Compound; Symmetry; System; Functional; Remark; Isotropic ⁹¹Zr HFCC [MHz]
monoclinic ZrO2; -; Cl-Y pair (Cl(O)–Y(Zr)), charge -1, spin 1/2, on the O site with 3 Zr at a mean 2.09 Å, about C1 symmetry, nucleus: Zr with 7 O at 2.06 to 2.29 Å, 3.11 Å from the atom with the most spin; PBEsol on HSE06 geometries; "hardly checked against measurements for such a metal; much of the isotropic part may be the PAW potential's error; the isotropic part is numerically unsure by about 3 MHz; the orbital term is left out, and may be large; the isotropic part lacks core polarization"; 23.4
HfZrO4; Pc, #7; Si-O pair (Si(Hf)–O(i)), polar orthorhombic phase, Hf and Zr in alternate (001) planes, charge +1, spin 1/2, about C1 symmetry, nucleus: Zr with 7 O at 2.03 to 2.31 Å, 2.91 Å from the atom with the most spin; PBEsol on HSE06 geometries; "this charge is never the stable one; the isotropic part is numerically unsure by about 3 MHz; the isotropic part lacks core polarization"; -0.98
monoclinic HfO2; P21/c, #14; Ba-Zr pair (Ba(Hf)–Zr(Hf)), charge -1, spin 1/2, about C1 symmetry, nucleus: Zr with 7 O at 1.93 to 2.28 Å, part of the defect, 4.68 Å from the atom with the most spin; r²SCAN on HSE06 geometries; "this charge is never the stable one; the isotropic part is numerically unsure by about 3 MHz; the isotropic part lacks core polarization; in a test radical the isotropic part was over 25% off the all-electron value"; 0.16